DFT results

According to PBEsol, Cd₂Y (Fd-3m, cubic) has a bulk resistivity at room temperature of 51.5 μΩ-cm.
At the PBEsol level, Nb₃VCN₂ (Immm, orthorhombic) shows a bulk resistivity at room temperature of 36.3 μΩ-cm.
According to PBEsol, Sc₂SeS (P6₃/mmc, hexagonal) has a bulk resistivity at room temperature of 34.1 μΩ-cm.
At the r2SCAN level, HfSb2 (I4/mmm) shows a bulk resistivity at room temperature of 15.6 μΩ-cm.